Calculated properties

At the r2SCAN+rVV10 level, SrHf4S8 in C2/m shows a field gradient Vzz (Sr) of -6.96 ×10²¹ V/m², a field gradient's asymmetry (Sr) of 0.13, a quadrupole coupling size (Sr) of 51.3 MHz and a highest NQR line (Sr) of 8.54 MHz.
At the r2SCAN+rVV10 level, Cd3Bi2Br2 in No. 2 shows a field gradient Vzz (Bi) of 41.8 ×10²¹ V/m², a field gradient's asymmetry (Bi) of 0.95, a quadrupole coupling size (Bi) of 427 MHz, a highest NQR line (Bi) of 65.7 MHz, a field gradient Vzz (Br) of -19.2 ×10²¹ V/m² and a field gradient's asymmetry (Br) of 0.43.